Calculated properties

Ir in Fm$\bar{3}$m, suspended (100)-oriented film, 1.16 nm in thickness,, 6 monolayers, 300 K, transport along [001] by PBEsol on rescaled r2SCAN geometries (remark: not checked against measurements) → ballistic-limit G/W (chemical potential shift Δμ = -0.2 eV) 26.8 G₀/nm, ballistic-limit G/W (chemical potential shift Δμ = -0.1 eV) 26.7 G₀/nm, ballistic-limit G/W (chemical potential shift Δμ = +0.1 eV) 24.7 G₀/nm, ballistic-limit G/W (chemical potential shift Δμ = +0.2 eV) 24.5 G₀/nm
CoSi$_{2}$ in Fm$\bar{3}$m, suspended (111)-oriented film, 1.23 nm in thickness,, atomic layers: 12, termination: Si on Co (both surfaces), as-cut outer layer spacing: 0.77 Å, adsorbate: Cl (ordered, top surface), coverage: 8.2 atoms/nm², temperature: 300 K, current direction: [10$\bar{1}$] by PBEsol on rescaled r2SCAN geometries (remark: not checked against measurements) → ballistic-limit G/W (chemical potential shift Δμ = -0.2 eV) 12.5 G₀/nm, ballistic-limit G/W (chemical potential shift Δμ = -0.1 eV) 12.1 G₀/nm, ballistic-limit G/W (chemical potential shift Δμ = +0.1 eV) 9.91 G₀/nm, ballistic-limit G/W (chemical potential shift Δμ = +0.2 eV) 8.51 G₀/nm
MoP in P$\bar{6}$m2, suspended (0001)-oriented film, 1.75 nm in thickness,, 11 atomic layers, Mo-terminated on both sides, ordered F adlayer of 5.5 atoms/nm² on the top surface, T = 300 K, transport along [11$\bar{2}$0] by PBEsol + non-self-consistent spin-orbit coupling on rescaled r2SCAN geometries (remark: not checked against measurements) → Sharvin conductance per unit width 12.6 G₀/nm, area-normalized ballistic conductance 0.561 ×10¹⁵ S/m², ballistic conductance per unit area relative to bulk 0.895, σ/σ$_{bulk}$ (same constant τ) 0.507, ballistic conductance normalised by that of the bare film for the same transport direction 0.915
MoSi$_{2}$ in I4/mmm, suspended (001)-oriented film, 0.78 nm in thickness,, atomic layers: 6, termination: Si on Mo (both surfaces), as-cut outer layer spacing: 1.29 Å, adsorbate: O (ordered, top surface), coverage: 9.7 atoms/nm², temperature: 300 K, current direction: [110] by RPBE on rescaled r2SCAN geometries (remark: not checked against measurements; partly reconstructed from the ideal cut) → Sharvin conductance per unit width 2.72 G₀/nm, area-normalized ballistic conductance 0.268 ×10¹⁵ S/m², ballistic conductance per unit area relative to bulk 2.31, σ/σ$_{bulk}$ (same constant τ) 1.31
NiAl in Pm-3m, free-standing 0.72 nm thick (100) film, 5 atomic layers, both faces Al-terminated, with 6.1 O atoms/nm² adsorbed in an ordered layer on the top face, 300 K, current along [011] by r²SCAN (remark: not checked against measurements) → ballistic-limit G/W (chemical potential shift Δμ = -0.2 eV) 7.53 G₀/nm, ballistic-limit G/W (chemical potential shift Δμ = -0.1 eV) 7.76 G₀/nm, ballistic-limit G/W (chemical potential shift Δμ = +0.1 eV) 8.82 G₀/nm, ballistic-limit G/W (chemical potential shift Δμ = +0.2 eV) 8.94 G₀/nm
NbAs in I4$_{1}$md, suspended (001)-oriented film, 1.18 nm in thickness,, 8 atomic layers thick, inequivalent surfaces, Nb-terminated top covered by an ordered oxygen overlayer at 8.3 atoms nm⁻², T = 300 K, current ∥ the less conductive in-plane ⟨100⟩ axis by PBEsol + non-self-consistent spin-orbit coupling on rescaled r2SCAN geometries (remark: not checked against measurements) → Sharvin conductance per unit width 4.99 G₀/nm, area-normalized ballistic conductance 0.331 ×10¹⁵ S/m², ballistic conductance per unit area relative to bulk 7.13, σ/σ$_{bulk}$ (same constant τ) 6.57
Rh in Fm$\bar{3}$m, suspended (110)-oriented film, 0.67 nm in thickness,, slab of 5 atomic layers, ordered H adlayer (9.8 atoms/nm²) on the top surface, 300 K, transport along [1$\bar{1}$0] by r²SCAN (remark: not checked against measurements; magnetic here, unlike the bulk, perhaps spuriously; functionals differ widely on its moments) → ballistic-limit G/W (chemical potential shift Δμ = -0.2 eV) 13.2 G₀/nm, ballistic-limit G/W (chemical potential shift Δμ = -0.1 eV) 13.0 G₀/nm, ballistic-limit G/W (chemical potential shift Δμ = +0.1 eV) 13.2 G₀/nm, ballistic-limit G/W (chemical potential shift Δμ = +0.2 eV) 13.7 G₀/nm
Al in Fm$\bar{3}$m, suspended (111)-oriented film, 3.91 nm in thickness,, 17 monolayers, 300 K, transport along [10$\bar{1}$] by PBEsol on rescaled r2SCAN geometries (remark: not checked against measurements) → ballistic-limit G/W (chemical potential shift Δμ = -0.2 eV) 61.0 G₀/nm, ballistic-limit G/W (chemical potential shift Δμ = -0.1 eV) 60.3 G₀/nm, ballistic-limit G/W (chemical potential shift Δμ = +0.1 eV) 61.0 G₀/nm, ballistic-limit G/W (chemical potential shift Δμ = +0.2 eV) 61.3 G₀/nm
NiSi2 in Fm-3m, free-standing 1.55 nm thick (111) film, 15 atomic layers, both faces Si-terminated and cut 0.78 Å above the next Ni layer, 300 K, current along [10-1] by r²SCAN (remark: not checked against measurements) → ballistic-limit G/W (chemical potential shift Δμ = -0.2 eV) 7.20 G₀/nm, ballistic-limit G/W (chemical potential shift Δμ = -0.1 eV) 7.99 G₀/nm, ballistic-limit G/W (chemical potential shift Δμ = +0.1 eV) 10.4 G₀/nm, ballistic-limit G/W (chemical potential shift Δμ = +0.2 eV) 9.87 G₀/nm
RuAl in Pm$\bar{3}$m, suspended (110)-oriented film, 1.9 nm in thickness,, slab of 9 atomic layers, ordered F adlayer (7.9 atoms/nm²) on the top surface, 300 K, transport along [1$\bar{1}$0] by RPBE on rescaled r2SCAN geometries (remark: not checked against measurements) → Sharvin conductance per unit width 20.2 G₀/nm, area-normalized ballistic conductance 0.814 ×10¹⁵ S/m², ballistic conductance per unit area relative to bulk 0.613, σ/σ$_{bulk}$ (same constant τ) 0.451
RhAl in Pm$\bar{3}$m, suspended (110)-oriented film, 0.63 nm in thickness,, slab of 3 atomic layers, ordered H adlayer (8 atoms/nm²) on the top surface, 300 K, transport along [001] by r²SCAN (remark: not checked against measurements) → ballistic-limit G/W (chemical potential shift Δμ = -0.2 eV) 6.59 G₀/nm, ballistic-limit G/W (chemical potential shift Δμ = -0.1 eV) 6.00 G₀/nm, ballistic-limit G/W (chemical potential shift Δμ = +0.1 eV) 6.03 G₀/nm, ballistic-limit G/W (chemical potential shift Δμ = +0.2 eV) 5.87 G₀/nm
CuAl$_{2}$ in I4/mcm, suspended (110)-oriented film, 0.99 nm in thickness,, ordered oxygen adsorption at 4.9 atoms/nm² on the upper face of a slab of 9 atomic planes, each side ending in Al initially 1.35 Å from the Al plane beneath, conduction along [001] at 300 K by RPBE on rescaled r2SCAN geometries (remark: not checked against measurements) → Sharvin conductance per unit width 7.23 G₀/nm, area-normalized ballistic conductance 0.555 ×10¹⁵ S/m², ballistic conductance per unit area relative to bulk 0.492, σ/σ$_{bulk}$ (same constant τ) 0.290, ballistic conductance normalised by that of the bare film for the same transport direction 0.616
Au in Fm-3m, free-standing 0.62 nm thick (100) film, 3 atomic layers, 300 K, current along [011] by PBEsol + non-self-consistent spin-orbit coupling on rescaled r2SCAN geometries (remark: not checked against measurements) → Sharvin conductance per unit width 7.93 G₀/nm, area-normalized ballistic conductance 1.00 ×10¹⁵ S/m², ballistic conductance per unit area relative to bulk 1.09, σ/σ$_{bulk}$ (same constant τ) 1.08
TiSi2 in Fddd, free-standing 1.07 nm thick (001) film, with a the shortest axis and c the longest, 5 atomic layers, with 5.1 F atoms/nm² adsorbed in an ordered layer on the top face, 300 K, current along [100] by RPBE on rescaled r2SCAN geometries (remark: not checked against measurements) → ballistic-limit G/W (chemical potential shift Δμ = -0.2 eV) 6.83 G₀/nm, ballistic-limit G/W (chemical potential shift Δμ = -0.1 eV) 5.95 G₀/nm, ballistic-limit G/W (chemical potential shift Δμ = +0.1 eV) 5.94 G₀/nm, ballistic-limit G/W (chemical potential shift Δμ = +0.2 eV) 7.03 G₀/nm
Ag in Fm$\bar{3}$m, suspended (110)-oriented film, 1.16 nm in thickness,, 8 monolayers, 300 K, transport along [1$\bar{1}$0] by r²SCAN (remark: not checked against measurements) → ballistic-limit G/W (chemical potential shift Δμ = -0.2 eV) 13.7 G₀/nm, ballistic-limit G/W (chemical potential shift Δμ = -0.1 eV) 14.0 G₀/nm, ballistic-limit G/W (chemical potential shift Δμ = +0.1 eV) 14.3 G₀/nm, ballistic-limit G/W (chemical potential shift Δμ = +0.2 eV) 14.4 G₀/nm
Os in P63/mmc, free-standing 0.41 nm thick (11-20) film, 3 atomic layers, 300 K, current along [1-100] by PBEsol on rescaled r2SCAN geometries (remark: not checked against measurements; functionals differ widely on its moments) → Sharvin conductance per unit width 5.50 G₀/nm, area-normalized ballistic conductance 1.04 ×10¹⁵ S/m², ballistic conductance per unit area relative to bulk 0.916, σ/σ$_{bulk}$ (same constant τ) 0.385
Mo in Im$\bar{3}$m, suspended (111)-oriented film, 0.73 nm in thickness,, slab of 8 atomic layers, ordered N adlayer (5.8 atoms/nm²) on the top surface, 300 K, transport along [1$\bar{2}$1] by r²SCAN (remark: not checked against measurements) → Sharvin conductance per unit width 3.95 G₀/nm, area-normalized ballistic conductance 0.420 ×10¹⁵ S/m², ballistic conductance per unit area relative to bulk 0.352, σ/σ$_{bulk}$ (same constant τ) 0.119, ballistic conductance normalised by that of the bare film for the same transport direction 0.544
TaN in P$\bar{6}$m2, suspended (0001)-oriented film, 1.01 nm in thickness,, 7 atomic layers, Ta-terminated on both sides, T = 300 K, transport along [1$\bar{1}$00] by r²SCAN (remark: not checked against measurements; magnetic here, unlike the bulk, perhaps spuriously; functionals differ widely on its moments; another spin state competes) → Sharvin conductance per unit width 6.32 G₀/nm, area-normalized ballistic conductance 0.485 ×10¹⁵ S/m², ballistic conductance per unit area relative to bulk 13.5, σ/σ$_{bulk}$ (same constant τ) 13.5, majority-spin ballistic conductance fraction G$_{maj}$/(G$_{maj}$ + G$_{min}$) 19 %
TaP in I4$_{1}$md, suspended (112)-oriented film, 1.74 nm in thickness,, 16 atomic layers thick, inequivalent surfaces, Ta termination on top, current in the [11$\bar{1}$] direction at 300 K by PBEsol on rescaled r2SCAN geometries (remark: not checked against measurements; functionals differ widely on its moments) → ballistic-limit G/W (chemical potential shift Δμ = -0.2 eV) 3.45 G₀/nm, ballistic-limit G/W (chemical potential shift Δμ = -0.1 eV) 4.05 G₀/nm, ballistic-limit G/W (chemical potential shift Δμ = +0.1 eV) 3.51 G₀/nm, ballistic-limit G/W (chemical potential shift Δμ = +0.2 eV) 4.41 G₀/nm
Ru in P6$_{3}$/mmc, suspended (10$\bar{1}$0)-oriented film, 1.17 nm in thickness,, 10-atomic-layer slab, Ru termination on both sides, each cut 0.78 Å above the adjacent layer, 300 K, current ∥ [1$\bar{2}$10] by PBEsol on rescaled r2SCAN geometries (remark: not checked against measurements; functionals differ widely on its moments) → Sharvin conductance per unit width 21.1 G₀/nm, area-normalized ballistic conductance 1.40 ×10¹⁵ S/m², ballistic conductance per unit area relative to bulk 0.952, σ/σ$_{bulk}$ (same constant τ) 0.654, majority-spin ballistic conductance fraction G$_{maj}$/(G$_{maj}$ + G$_{min}$) 50 %
Pt in Fm-3m, free-standing 1.36 nm thick (111) film, 6 atomic layers, 300 K, current along [1-21] by GGA-PBEsol (remark: not checked against measurements) → ballistic-limit G/W (chemical potential shift Δμ = -0.2 eV) 33.5 G₀/nm, ballistic-limit G/W (chemical potential shift Δμ = -0.1 eV) 33.4 G₀/nm, ballistic-limit G/W (chemical potential shift Δμ = +0.1 eV) 27.0 G₀/nm, ballistic-limit G/W (chemical potential shift Δμ = +0.2 eV) 23.1 G₀/nm
WSi$_{2}$ in I4/mmm, suspended (110)-oriented film, 2.27 nm in thickness,, 10 monolayers, 300 K, transport along [1$\bar{1}$0] by r²SCAN (remark: not checked against measurements) → ballistic-limit G/W (chemical potential shift Δμ = -0.2 eV) 7.94 G₀/nm, ballistic-limit G/W (chemical potential shift Δμ = -0.1 eV) 6.12 G₀/nm, ballistic-limit G/W (chemical potential shift Δμ = +0.1 eV) 9.71 G₀/nm, ballistic-limit G/W (chemical potential shift Δμ = +0.2 eV) 9.94 G₀/nm
Ta in Im-3m, free-standing 0.47 nm thick (110) film, 2 atomic layers, 300 K, current along [001] by PBEsol on rescaled r2SCAN geometries (remark: not checked against measurements) → ballistic-limit G/W (chemical potential shift Δμ = -0.2 eV) 13.3 G₀/nm, ballistic-limit G/W (chemical potential shift Δμ = -0.1 eV) 13.9 G₀/nm, ballistic-limit G/W (chemical potential shift Δμ = +0.1 eV) 12.8 G₀/nm, ballistic-limit G/W (chemical potential shift Δμ = +0.2 eV) 11.4 G₀/nm
PtSi in Pnma, suspended (010)-oriented film, 0.72 nm in thickness,, 4 monolayers, 300 K, transport along [100] by r²SCAN (remark: not checked against measurements) → ballistic-limit G/W (chemical potential shift Δμ = -0.2 eV) 4.64 G₀/nm, ballistic-limit G/W (chemical potential shift Δμ = -0.1 eV) 5.13 G₀/nm, ballistic-limit G/W (chemical potential shift Δμ = +0.1 eV) 4.34 G₀/nm, ballistic-limit G/W (chemical potential shift Δμ = +0.2 eV) 4.08 G₀/nm